compound & space group & system & theory & remark & result \\
\hline
BaPtZn3 & Cmc21, #36 & (0 1 0) face, 6.0 Å thin film & HSE & doubtful: it includes the strain energy of another functional's geometry & surface energy 0.5 J/m² \\
CaLa3Fe4O12 & Pm, #6 & point defect V_O^× (site 2 of 8), periodic cell with 40 atoms & HSE & - & density of states within about 0.4 eV of the Fermi level 0.008 states/eV per atom; net spin moment of the cell 40 μB; largest spin moment on one atom 4.163 μB \\
Pb4SnSe5 & C2/m, #12 & (1 0 0) face, 6.2 Å thin film & HSE & - & calculated smallest direct gap 0.994 eV \\
ZrCoNiZn & I-4m2, #119 & - & r²SCAN & doubtful: the cells may differ in a second way, such as a distortion that only some of them made, so their differences needn't come from the stated change & lattice constant a 4.306 Å; lattice constant c 5.890 Å \\